Calculated properties

r²SCAN gives Na₂CaMgBr₆ [No. 146] an E_f of -2.02 eV/atom.